| compound | space group | theory | result |
|---|---|---|---|
| Zn-Ga-Al compound ZnGa12Al6 | #148 | r2SCAN meta-GGA | ħω_p 6.24 eV; root mean square (RMS) electron velocity on the Fermi surface 8.75 ×10⁵ m/s; ρλ 11.7 ×10⁻¹⁶ Ω m²; minimum plasma frequency 6.06 eV; Drude plasma energy (maximum over directions) 6.58 eV; resistivity–mean free path product along the best axis 10.6 ×10⁻¹⁶ Ω m² |
| La-Au-Ga compound LaAu5Ga2 | #71 | r2SCAN meta-GGA | ħω_p 4.53 eV; root mean square (RMS) electron velocity on the Fermi surface 6.69 ×10⁵ m/s; ρλ 16.8 ×10⁻¹⁶ Ω m²; minimum plasma frequency 4.07 eV; Drude plasma energy (maximum over directions) 5.01 eV; resistivity–mean free path product along the best axis 13.6 ×10⁻¹⁶ Ω m² |
| NiRh3Se8 (nickel rhodium selenide) | #12 | r2SCAN+rVV10 | ħω_p 3.56 eV; root mean square (RMS) electron velocity on the Fermi surface 4.46 ×10⁵ m/s; ρλ 18.6 ×10⁻¹⁶ Ω m²; minimum plasma frequency 2.95 eV; Drude plasma energy (maximum over directions) 3.88 eV; resistivity–mean free path product along the best axis 15.9 ×10⁻¹⁶ Ω m² |
| Hf6IrN (hafnium iridium nitride) | #2 | r2SCAN meta-GGA | ħω_p 2.50 eV; root mean square (RMS) electron velocity on the Fermi surface 3.10 ×10⁵ m/s; ρλ 26.3 ×10⁻¹⁶ Ω m²; minimum plasma frequency 1.97 eV; Drude plasma energy (maximum over directions) 2.95 eV; resistivity–mean free path product along the best axis 20.5 ×10⁻¹⁶ Ω m² |
| SrP5 | Pnma | r2SCAN meta-GGA | ħω_p 1.14 eV; root mean square (RMS) electron velocity on the Fermi surface 3.65 ×10⁵ m/s; ρλ 150 ×10⁻¹⁶ Ω m²; minimum plasma frequency 0.48 eV; Drude plasma energy (maximum over directions) 1.63 eV; resistivity–mean free path product along the best axis 77.3 ×10⁻¹⁶ Ω m² |
| Hf4MoZn3 | P4/mmm | r2SCAN meta-GGA | ħω_p 3.53 eV; root mean square (RMS) electron velocity on the Fermi surface 4.11 ×10⁵ m/s; ρλ 17.2 ×10⁻¹⁶ Ω m²; minimum plasma frequency 2.53 eV; Drude plasma energy (maximum over directions) 3.94 eV; resistivity–mean free path product along the best axis 14.3 ×10⁻¹⁶ Ω m² |
| Mg-In compound Mg3In4 | #139 | r2SCAN meta-GGA | ħω_p 7.90 eV; root mean square (RMS) electron velocity on the Fermi surface 11.9 ×10⁵ m/s; ρλ 9.71 ×10⁻¹⁶ Ω m²; minimum plasma frequency 7.17 eV; Drude plasma energy (maximum over directions) 8.24 eV; resistivity–mean free path product along the best axis 8.96 ×10⁻¹⁶ Ω m² |
| La-Co-In compound La4CoIn | #12 | r2SCAN meta-GGA | ħω_p 1.82 eV; root mean square (RMS) electron velocity on the Fermi surface 2.15 ×10⁵ m/s; ρλ 34.3 ×10⁻¹⁶ Ω m²; minimum plasma frequency 1.65 eV; Drude plasma energy (maximum over directions) 2.02 eV; resistivity–mean free path product along the best axis 28.4 ×10⁻¹⁶ Ω m² |
| SrCaAu4In2 | R-3m | r2SCAN meta-GGA | ħω_p 6.15 eV; root mean square (RMS) electron velocity on the Fermi surface 9.21 ×10⁵ m/s; ρλ 12.6 ×10⁻¹⁶ Ω m²; minimum plasma frequency 4.31 eV; Drude plasma energy (maximum over directions) 6.88 eV; resistivity–mean free path product along the best axis 10.5 ×10⁻¹⁶ Ω m² |
| Ag3IrCl7 | Cm | r2SCAN+rVV10 | ħω_p 1.44 eV; root mean square (RMS) electron velocity on the Fermi surface 2.03 ×10⁵ m/s; ρλ 53.0 ×10⁻¹⁶ Ω m²; minimum plasma frequency 0.33 eV; Drude plasma energy (maximum over directions) 2.07 eV; resistivity–mean free path product along the best axis 27.7 ×10⁻¹⁶ Ω m² |
| YRhBN | #129 | r2SCAN meta-GGA | ħω_p 3.28 eV; root mean square (RMS) electron velocity on the Fermi surface 4.25 ×10⁵ m/s; ρλ 22.7 ×10⁻¹⁶ Ω m²; minimum plasma frequency 3.26 eV; Drude plasma energy (maximum over directions) 3.31 eV; resistivity–mean free path product along the best axis 20.8 ×10⁻¹⁶ Ω m² |
| Sc-Ir-Zn-Ga compound ScIr4ZnGa2 | #123 | r2SCAN meta-GGA | ħω_p 4.87 eV; root mean square (RMS) electron velocity on the Fermi surface 9.03 ×10⁵ m/s; ρλ 19.0 ×10⁻¹⁶ Ω m²; minimum plasma frequency 4.81 eV; Drude plasma energy (maximum over directions) 4.98 eV; resistivity–mean free path product along the best axis 18.0 ×10⁻¹⁶ Ω m² |
| Sc-Ti-Al compound Sc3TiAl4 | #123 | r2SCAN meta-GGA | ħω_p 2.89 eV; root mean square (RMS) electron velocity on the Fermi surface 4.19 ×10⁵ m/s; ρλ 25.8 ×10⁻¹⁶ Ω m²; minimum plasma frequency 2.73 eV; Drude plasma energy (maximum over directions) 2.96 eV; resistivity–mean free path product along the best axis 24.5 ×10⁻¹⁶ Ω m² |
| HfGaSi (hafnium gallium silicide) | #63 | r2SCAN meta-GGA | ħω_p 5.12 eV; root mean square (RMS) electron velocity on the Fermi surface 6.86 ×10⁵ m/s; ρλ 14.0 ×10⁻¹⁶ Ω m²; minimum plasma frequency 4.16 eV; Drude plasma energy (maximum over directions) 5.57 eV; resistivity–mean free path product along the best axis 11.6 ×10⁻¹⁶ Ω m² |
| Co-Pt-Sn compound CoPtSn4 | #166 | r2SCAN meta-GGA | ħω_p 4.91 eV; root mean square (RMS) electron velocity on the Fermi surface 8.74 ×10⁵ m/s; ρλ 18.5 ×10⁻¹⁶ Ω m²; minimum plasma frequency 4.71 eV; Drude plasma energy (maximum over directions) 5.00 eV; resistivity–mean free path product along the best axis 17.9 ×10⁻¹⁶ Ω m² |
| Co-Pt compound Co3Pt2 | #43 | r2SCAN meta-GGA | ħω_p 4.38 eV; root mean square (RMS) electron velocity on the Fermi surface 3.35 ×10⁵ m/s; ρλ 14.8 ×10⁻¹⁶ Ω m²; minimum plasma frequency 3.95 eV; Drude plasma energy (maximum over directions) 4.75 eV; resistivity–mean free path product along the best axis 13.3 ×10⁻¹⁶ Ω m² |
| MnCo3N | Pm-3m | r2SCAN meta-GGA | ħω_p 2.93 eV; root mean square (RMS) electron velocity on the Fermi surface 3.97 ×10⁵ m/s; ρλ 23.6 ×10⁻¹⁶ Ω m²; spin polarization P of the electric current 33 % |
| Y-Pd-Al compound Y4Pd3Al16 | #123 | r2SCAN meta-GGA | ħω_p 2.97 eV; root mean square (RMS) electron velocity on the Fermi surface 5.46 ×10⁵ m/s; ρλ 33.1 ×10⁻¹⁶ Ω m²; minimum plasma frequency 1.85 eV; Drude plasma energy (maximum over directions) 3.40 eV; resistivity–mean free path product along the best axis 26.1 ×10⁻¹⁶ Ω m² |
| LaYbAl3O7 (lanthanum ytterbium aluminum oxide) | #4 | r2SCAN meta-GGA | ħω_p 0.63 eV; root mean square (RMS) electron velocity on the Fermi surface 1.27 ×10⁵ m/s; ρλ 369 ×10⁻¹⁶ Ω m²; minimum plasma frequency 0.60 eV; Drude plasma energy (maximum over directions) 0.66 eV; resistivity–mean free path product along the best axis 350 ×10⁻¹⁶ Ω m² |
| Ba3GaSn2O9 (barium gallium tin oxide) | #164 | r2SCAN meta-GGA | ħω_p 1.28 eV; root mean square (RMS) electron velocity on the Fermi surface 1.49 ×10⁵ m/s; ρλ 48.8 ×10⁻¹⁶ Ω m²; minimum plasma frequency 1.08 eV; Drude plasma energy (maximum over directions) 1.37 eV; resistivity–mean free path product along the best axis 43.1 ×10⁻¹⁶ Ω m² |
| Ni-Ir-Zn compound Ni6IrZn | #123 | r2SCAN meta-GGA | ħω_p 5.31 eV; root mean square (RMS) electron velocity on the Fermi surface 4.03 ×10⁵ m/s; ρλ 8.74 ×10⁻¹⁶ Ω m²; minimum plasma frequency 4.92 eV; Drude plasma energy (maximum over directions) 5.50 eV; resistivity–mean free path product along the best axis 7.78 ×10⁻¹⁶ Ω m² |
| Y2FeSi2 (yttrium iron silicide) | #12 | r2SCAN meta-GGA | ħω_p 1.13 eV; root mean square (RMS) electron velocity on the Fermi surface 1.61 ×10⁵ m/s; ρλ 67.6 ×10⁻¹⁶ Ω m²; minimum plasma frequency 1.06 eV; Drude plasma energy (maximum over directions) 1.21 eV; resistivity–mean free path product along the best axis 57.4 ×10⁻¹⁶ Ω m² |
| ZrFe | Cmcm | r2SCAN meta-GGA | ħω_p 3.30 eV; root mean square (RMS) electron velocity on the Fermi surface 2.83 ×10⁵ m/s; ρλ 14.0 ×10⁻¹⁶ Ω m²; minimum plasma frequency 2.01 eV; Drude plasma energy (maximum over directions) 4.43 eV; resistivity–mean free path product along the best axis 8.23 ×10⁻¹⁶ Ω m² |
| AcPaPt2Ge2 (actinium protactinium platinum germanide) | #164 | r2SCAN meta-GGA | ħω_p 0.55 eV; root mean square (RMS) electron velocity on the Fermi surface 1.62 ×10⁵ m/s; ρλ 294 ×10⁻¹⁶ Ω m²; minimum plasma frequency 0.49 eV; Drude plasma energy (maximum over directions) 0.57 eV; resistivity–mean free path product along the best axis 253 ×10⁻¹⁶ Ω m² |